| Crystal | Space group | measured | Theory | Result |
|---|---|---|---|---|
| cubic MgIrPdGa | F$\bar{4}$3m | - | r2SCAN | interband ε2 (3 eV) 9.6; interband ε2 (5 eV) 7.0 |
| monoclinic Ba$_{2}$TmPaS$_{6}$ | P2$_{1}$/c | - | r2SCAN+rVV10 | hole mass (at 15° from the normal to the ab plane) 2.8 m_e; hole mass (at 15° from a) 3.8 m_e; hole mass (along b) 4.5 m_e |
| monoclinic NbO$_{2}$F | Cc | NbO2F (Pm-3m): bulk modulus = 24.8 GPa | r2SCAN | bulk modulus 23 GPa |
| tetragonal MgNb$_{3}$Ru$_{4}$ | I4/mmm | - | r2SCAN | volume 15.4 Å³ per atom |
| monoclinic K$_{2}$Ag$_{2}$BaCl$_{6}$ | C2/m | - | r2SCAN+rVV10 | hole mass (along b) 1.8 m_e; hole mass (at 20° from a) 3.8 m_e; hole mass (at 20° from the normal to the ab plane) 13 m_e |
| monoclinic Sc$_{5}$O$_{7}$ | C2/m | - | r2SCAN | elastic constant (C44) 41.4 GPa; elastic constant (C55) 114 GPa; elastic constant (C66) 118 GPa; elastic constant (C15) -11.1 GPa; elastic constant (C25) 0.0 GPa; elastic constant (C35) 8.7 GPa |
| tetragonal YMgSn$_{2}$ | I$\bar{4}$2m | - | r2SCAN | electrons per atom (filled shells, Y 4d) 2.3; band centre from the Fermi level (filled shells, Y 4d) -2.29 eV; electrons per atom (filled shells, Sn 5s) 1.5; band centre from the Fermi level (filled shells, Sn 5s) -7.45 eV; electrons per atom (filled shells, Sn 5p) 3.2; band centre from the Fermi level (filled shells, Sn 5p) -2.57 eV |
| orthorhombic ErMoC$_{2}$ | Pnma | - | r2SCAN | electrons per atom (filled shells, Er 5d) 2.1; electrons per atom (filled shells, Mo 4d) 4.8; electrons per atom (filled shells, C 2p) 3.2; band centre from the Fermi level (filled shells, C 2p) -3.45 eV |
| tetragonal Hf$_{2}$NbGe | P4/mmm | - | r2SCAN | volume 18.9 Å³ per atom |
| cubic Ba$_{2}$YFeO$_{6}$ | Fm$\bar{3}$m | - | HSE06 | calculated least direct gap 1.99 eV |
| monoclinic LiTlPbCl$_{4}$ | P2$_{1}$/m | - | r2SCAN shifted to the HSE06 gap+SOC | onset of direct absorption at 1 per μm 3.95 eV; calculated onset above band gap 0.04 eV; onset of direct absorption at 10 per μm 4.13 eV; direct absorption at 589 nm 0.00 per μm; efficiency of an ideal solar cell 0.5 μm thick by direct absorption 0.0 % |
| monoclinic TlAgTiTe$_{3}$ | P2$_{1}$/m | - | r2SCAN+rVV10 | energy above hull 6 meV/atom; cohesive energy 3.52 eV/atom; density 7.36 g/cm³; formation energy with spin-orbit coupling -0.505 eV/atom |
| FeAu5 | P-62m | - | r2SCAN | states at the Fermi level per eV per atom of its element (Fe 3d) 0.80; states at the Fermi level per eV per atom of its element (Au 5d) 0.082 |
| hexagonal La$_{2}$Ni$_{2}$GeAs | P$\bar{6}$m2 | - | r2SCAN | elastic constant (C11) 157 GPa; elastic constant (C12) 91.7 GPa; elastic constant (C13) 62.9 GPa; elastic constant (C33) 140 GPa; elastic constant (C44) 44.0 GPa |
| orthorhombic CaPtAl$_{4}$ | Cmcm | - | r2SCAN | states at the Fermi level per eV per atom of its element (Ca 3d) 0.27; states at the Fermi level per eV per atom of its element (Pt 5d) 0.13; states at the Fermi level per eV per atom of its element (Al 3p) 0.25 |
| TiFe3Si2 | P-3m1 | - | r2SCAN | electrons per atom (filled shells, Ti 3d) 3.0; band centre from the valence band top (filled shells, Ti 3d) -3.17 eV; electrons per atom (filled shells, Fe 3d) 7.1; band centre from the valence band top (filled shells, Fe 3d) -2.36 eV; electrons per atom (filled shells, Si 3p) 2.9; band centre from the valence band top (filled shells, Si 3p) -5.19 eV |